Simulation summary

[r²SCAN] Nb20C15O4 (space group P2/m, no. 10): density = 7.36 g/cm³, energy above competing phases = 111 meV/atom, cohesive energy = 7.43 eV/atom, states at Fermi level = 0.30 per eV per atom
[PBEsol] Ti2Ge3N (space group P63/mmc, no. 194): density = 6.19 g/cm³, energy above competing phases = 118 meV/atom, states at Fermi level = 0.55 per eV per atom
[r2SCAN+rVV10] KTl3In4Te8 (space group P422, no. 89): density = 6.71 g/cm³, energy above competing phases = -2 meV/atom, cohesive energy = 2.99 eV/atom
[r²SCAN] NiCu2Al3 (space group R3m): density = 5.41 g/cm³, energy above competing phases = 90 meV/atom, cohesive energy = 4.19 eV/atom, states at Fermi level = 0.30 per eV per atom
[r2SCAN+rVV10] RbYO2 (space group R-3m, no. 166): density = 5.08 g/cm³, energy above competing phases = -133 meV/atom, cohesive energy = 5.74 eV/atom
[r²SCAN] Sr3Ni4Ir2As6 (space group Immm, no. 71): density = 7.72 g/cm³, energy above competing phases = 29 meV/atom, cohesive energy = 4.39 eV/atom, states at Fermi level = 0.50 per eV per atom
[r²SCAN] Mg3Te2I2 (space group P-3m1, no. 164): density = 4.52 g/cm³, energy above competing phases = 37 meV/atom, cohesive energy = 2.83 eV/atom
[r²SCAN] TiOsIrGa (space group Fmm2, no. 42), without spin polarization: density = 14.68 g/cm³, cohesive energy = 6.42 eV/atom
[r²SCAN] Cu2Th3S7 (space group P1, no. 1): density = 6.36 g/cm³, energy above competing phases = 98 meV/atom, cohesive energy = 5.58 eV/atom
[r²SCAN] Er8Os5Ag3 (space group Pm-3m, no. 221): density = 13.57 g/cm³, energy above competing phases = 52 meV/atom, states at Fermi level = 0.31 per eV per atom
[r²SCAN] ScHfW3C5 (space group Pmn21, no. 31): density = 12.65 g/cm³, energy above competing phases = 14 meV/atom, cohesive energy = 7.70 eV/atom, states at Fermi level = 0.32 per eV per atom
[r²SCAN] MgScReN4 (space group R3, no. 146): density = 4.87 g/cm³, cohesive energy = 5.55 eV/atom
[r²SCAN] V3S4 (space group C2/m, no. 12): density = 4.01 g/cm³, energy above competing phases = -33 meV/atom, cohesive energy = 4.99 eV/atom
[r²SCAN] Zr6In2C3Bi4 (space group C2/m): density = 8.30 g/cm³, energy above competing phases = 30 meV/atom, cohesive energy = 5.37 eV/atom, states at Fermi level = 0.35 per eV per atom
[r²SCAN] BiInO3 (space group Pna21, no. 33): density = 8.73 g/cm³, cohesive energy = 4.18 eV/atom
[PBEsol] SrSc2O4 (space group Fd-3m): density = 4.11 g/cm³, energy above competing phases = 54 meV/atom; vs lab value: SrSc2O4 (Pnma): density 4.59 g/cm³
[r²SCAN] SbB4As3O16 (space group R3, no. 146): density = 2.68 g/cm³, energy above competing phases = 104 meV/atom, cohesive energy = 5.13 eV/atom
[r²SCAN] Na23In(CN2)12 (space group Cm, no. 8): density = 2.37 g/cm³, energy above competing phases = 24 meV/atom, cohesive energy = 4.43 eV/atom
[r2SCAN+U] Ba3Ni2PtO9 (space group Pnma, no. 62): density = 6.84 g/cm³, energy above competing phases = 6 meV/atom
[r²SCAN] MnO (space group I-4m2, no. 119): density = 4.62 g/cm³, energy above competing phases = -74 meV/atom, cohesive energy = 4.95 eV/atom; vs lab value: MnO (Fm-3m): cohesive energy 4.742 eV per atom (enthalpy of atomisation at 298 K); MnO (manganosite, cubic, Fm-3m): density 5.37 g/cm³
[r2SCAN+rVV10] cubic TiS2 (space group Fd-3m, no. 227): density = 3.21 g/cm³, energy above competing phases = 15 meV/atom, cohesive energy = 5.19 eV/atom, states at Fermi level = 0.03 per eV per atom; vs lab value: TiS2 (CdI2 type, P-3m1): density 3.242 g/cm³ (single crystal, measured density), cohesive energy 326.2 kcal/mol
[r2SCAN+rVV10] NaCu3S2 (space group Fd-3m): density = 4.57 g/cm³, energy above competing phases = 58 meV/atom, cohesive energy = 3.76 eV/atom
[r2SCAN+U] RuTa2O6 (space group P42/mnm, no. 136): density = 8.86 g/cm³, energy above competing phases = 46 meV/atom
[r²SCAN] LiMgB15C3N12 (space group R-3, no. 148): density = 2.18 g/cm³, cohesive energy = 6.57 eV/atom
[r2SCAN+rVV10] (H3O)Ti2O3(HF)F3·2H2O (space group P21, no. 4), without spin polarization: density = 2.46 g/cm³, cohesive energy = 4.46 eV/atom
[r²SCAN] CoNiSi2 (space group P21/m, no. 11): density = 6.16 g/cm³, energy above competing phases = 30 meV/atom, cohesive energy = 5.13 eV/atom, states at Fermi level = 0.33 per eV per atom
[r²SCAN] Li2MgSiTe4 (space group Pc, no. 7): density = 3.87 g/cm³, energy above competing phases = 1 meV/atom, cohesive energy = 3.08 eV/atom
[r²SCAN] Hf3Zr2Pb2B8 (space group P-6m2, no. 187): density = 10.27 g/cm³, cohesive energy = 6.56 eV/atom, states at Fermi level = 0.275 per eV per atom
[r²SCAN] Na3CuSe2 (space group R-3c, no. 167): density = 3.23 g/cm³, energy above competing phases = 29 meV/atom, cohesive energy = 3.01 eV/atom
[r2SCAN+rVV10] Ba7Zn2In4Sn6Br2 (space group R3m, no. 160): density = 5.60 g/cm³, energy above competing phases = 39 meV/atom, cohesive energy = 3.46 eV/atom, states at Fermi level = 0.28 per eV per atom
[r²SCAN] LaPd5Te2 (space group I4/mmm): density = 9.02 g/cm³, energy above competing phases = 308 meV/atom, cohesive energy = 4.02 eV/atom, states at Fermi level = 0.68 per eV per atom
[r²SCAN] Na12Nb4O15(O2) (space group P1, no. 1): density = 3.80 g/cm³, energy above competing phases = 48 meV/atom, cohesive energy = 4.95 eV/atom